First-principles data

| Compound | System | Functional | Remark | Result |
|---|---|---|---|---|
| amorphous In-Ga-Zn oxide (In:Ga:Zn = 1:2:1) | hydroxyl's O at interstitial H (charge -1; with two electrons trapped on metals) | r²SCAN | such values missed their lab check; a learned potential made the glass; some sites may ionize in a larger cell; most sites include a lasting rearrangement of the glass; most sites are probably less stable than at charge +1 | mean abs(C_Q) of ¹⁷O over 33 sites 5.86 MHz; ¹⁷O C_Q magnitude (min of 33 sites) 3.66 MHz; highest absolute value of C_Q(¹⁷O) across 33 sites 8.15 MHz; site-to-site variation in the absolute ¹⁷O quadrupole coupling constant C_Q (1σ, 33 sites) 1.07 MHz; average of abs(C_Q) for oxygen-17 over the 4 sites where it is bound to 2 Ga 7.15 MHz; mean abs(C_Q) of ¹⁷O bonded to 1 Ga and 1 Zn (5 sites) 6.51 MHz |
| reaction Al(CH3)2(Cp)* → Al(CH3)(Cp)* + CH3* on Al-terminated D023-ZrAl3(110) | - | harmonic transition-state theory on RPBE//rev-vdW-DF2 | the saddle has no imaginary mode on a rigid slab | log10 of the forward rate coefficient in s⁻¹ at 200 °C 12.4; log10 of the forward rate coefficient in s⁻¹ at 300 °C 12.4; log10 of the forward rate coefficient in s⁻¹ at 400 °C 12.4; base-10 logarithm of the per-site reverse rate constant in s⁻¹ at 300 °C and unit coverages 8.7; log10 of the reactive sticking probability at 300 °C -5.9 |
| amorphous multicomponent oxide with In, Ga and Zn cations in a mole ratio of 1:4:1 | O atom (bonded to 2 In and 2 Zn; 2.73 Å from the defect) at interstitial H (charge -1; as H on metal; nearest metals In at 1.8 Å, Ga at 2.2 Å, Ga at 2.5 Å, Ga at 2.7 Å and In at 2.8 Å) | HSE06 on r2SCAN geometries | such values missed their lab check; a learned potential made the glass; usually not the lowest form at this charge; includes a lasting rearrangement of the glass | electric quadrupole coupling constant C_Q of the O-17 nucleus 2.16 MHz |
| clean Cu(111) | surface Cu atom (bonded to 9 Cu, and to Co of the adsorbate; level with the adsorbate-free surface's top heavy atom; one of 2 alike) beside the adsorbed product of the step CoCp(CO)2 → Co(C5H5)(CO)* + CO*, surface concentration Γ = 1.14 nm⁻² | RPBE ΔSCF on r2SCAN+rVV10 geometries | its lab check passed, but had no case like this; not fully relaxed in its magnetic state; the product may have lower forms | Cu 2p3/2 binding energy (referenced to the Fermi level, calibrated to one measured line) 932.56 eV; XPS chemical shift of Cu 2p3/2 from the substrate component -0.25 eV |